DFT results

DFT-r2SCAN gives HfTi3 (Imm2) a DOS within ~0.2 eV of E_F of 0.907 states/eV per atom and an average Fermi velocity of 3.064 10⁵ m/s. DFT-r2SCAN predicts that the (100) RuPdGe₂ surface (P2₁) (9.7 Å film) has a DOS within ~0.2 eV of E_F of 0.278 states/eV per atom. DFT-PBEsol gives the (010) ZrGeO₄ surface (Cmmm) (16.9 Å film) a calculated direct band gap of 0.923 eV. PET-OMAD-S (machine-learned potential) gives TiNbCN (I4̄m2) a ΔE_f of -1.23 eV atom⁻¹. DFT (LDA) predicts that a thin film exposing the (001) face of MgCuAl₂ (about 11 Å thick) has an E_vac − E_F of 4.36 eV. DFT-PBEsol gives the (110) surface of L10 CoPt (P4/mmm) (5.6 Å film) a DOS within ~0.2 eV of E_F of 1.698 states/eV per atom, a spin polarisation in the vicinity of the Fermi level of -66.47 % and a largest local spin magnetic moment μ_spin of 2.028 Bohr magnetons. DFT-PBE gives the (010) surface of Zn2NCl (Pna21) (10.9 Å film) an IP of 6.27 eV. MS2 gives the (001) surface of GaAl2 (C2/c) (11.5 Å film) (remark: doubtful) a DOS within ~0.2 eV of E_F of 0.552 states/eV per atom.